First-principles data

formula & symmetry & case & method & EA [eV] \\
\hline
SnSiC2 & R3m & (11-20) surface, 6.7 Å film & HSE06@PBE & 4.35 \\
Pb4SO3 & - & sheet & HSEsol & 2.45 \\